compound, symmetry, system, theory, remark, net magnetic moment μ [μ_B/atom]
half-Heusler NiSbV, -, at 2.5 GPa, WC, -, 0.65
tetragonal Li2MnSe4Sn, I-4, "+3% biaxial strain in the (001) plane, other dimensions held", PBEsol+U+SOC, -, 0.00
Fe2Ta2Te5Se, Pm, -, rVV10, -, 0.39
NbMnRuIr, F-43m, -, HSE12s, -, 1.24
TiAu2, I4/mmm, +1.2% biaxial strain in the (100) plane, r2SCAN+D3(BJ), -, 0.19
tetragonal CrMo2N2Ta, P4mm, -, r2SCAN meta-GGA, -, 0.35
CuAu-I-type MnNi, -, -, optB88-vdW, -, 0.00
monoclinic AlAs4GaInV, Pm, +2.4% uniaxial strain along [100], r2SCAN0, -, 0.25
Mn2Fe2Ni, I4mm, "+1% uniaxial strain along [001], other dimensions held", r2SCAN meta-GGA, -, 2.77
orthorhombic Cr6Hf2Ta3Zr, Cmmm, -, r2SCAN+rVV10, -, 0.68
rhombohedral Mn3SiV2, R-3m, -, r2SCAN+rVV10, doubtful, 0.56
tetragonal CoGa2Nb, P4/mmm, on the lattice of VCoGa2, r2SCAN+rVV10, -, 0.12
cubic Fe5Hf, F-43m, +1.2% uniaxial strain along [110], DFT (PBEsol), -, 1.68
rhombohedral BaLaO6RuSr, R3, "+3% uniaxial strain along [11-20], other dimensions held", r2SCAN+rVV10, not the ground state, 0.30
triclinic Cl4F2FrRu, P-1, -, DFT-LDA, not the ground state, 0.37
trigonal Cd2Mn2SeTe3, P3m1, -, DFT-LDA, not the ground state, 1.25